First-principles data

r²SCAN with HSE06 band edges predicts that a Mg_Al center in wurtzite aluminum arsenide (in the growth that favours it most) has a formation energy with Fermi level in mid gap of 0.15 eV.

r²SCAN with HSE06 band edges predicts that C on Al's site in wurtzite AlN in P63mc (in the growth that favours it most) has a formation energy with Fermi level in mid gap of 4.85 eV.